Simulation summary

## BeCd3S2Te2 [#25]
LMBJ results
CBM effective mass: 0.22 mₑ

## Br2Cl4HfRb2 [#12]
HSE06 results
remark: doubtful
CBM effective mass: 1.65 mₑ